First-principles data

OsHBr₆ (C2/m), external pressure of 2 GPa by HSE06+D3(BJ) -> largest single-site spin moment (m_max) 1.934 μB